DFT results

r2SCAN predicts that ErIrGa in Pnma has an elastic constant (C11) of 188 GPa, an elastic constant (C12) of 109 GPa, an elastic constant (C13) of 93.4 GPa, an elastic constant (C22) of 189 GPa, an elastic constant (C23) of 138 GPa and an elastic constant (C33) of 205 GPa.